Calculated properties

DFT-r2SCAN run on Li8Ge (I4/mmm, No. 139) finished: volume = 18 Å3/atom
MACE-MPA-0 (machine-learned potential) run on CuInSnTe4 (Imma, No. 74) finished: bulk modulus K = 44 GPa